Simulation summary

compound & space group & functional & density [g/cm³] & energy above competing phases [meV/atom] & cohesive energy [eV/atom] \\
\hline
BaAs₂O₆ & C2/c & r²SCAN & 4.95 & 14 & 4.63 \\